DFT results

O-site F dopant in low-density a-InGaZnO4 (4.75 g/cc), Fermi level at the conduction band minimum, against ½F2 and ½O2 | r2SCAN (remark: a learned potential made the glass; not checked against measurements; some of its traps are shallow in r2SCAN, and may ionise in a larger cell) | formation energy spread (1σ) over sites at charge -1: 0.49 eV